First-principles data

We ran PET-OMat-S (machine-learned potential) on C14 ScMn2 and found that its ΔHf is -0.2 eV per atom.